Calculated properties

Crystal & Symmetry & Method & Bare Drude plasma energy [eV] & Lowest of the three principal unscreened plasma energies [eV] & Lowest plasmon energy [eV] & Localised surface plasmon Q factor (−ε1/ε2) for 633 nm light & Opaque-surface solar absorptance α_sol [%] & Luminous transmittance T_lum for a 10 nm thin film [%] \\
\hline
La3Mg4Ir4 & Immm & r2SCAN & 3.42 & 2.93 & 9.15 & 0.05 & 41 & 20 \\
MgZn3 & P63/mmc & r2SCAN & 6.57 & 5.60 & 12.04 & 0.31 & 30 & 11 \\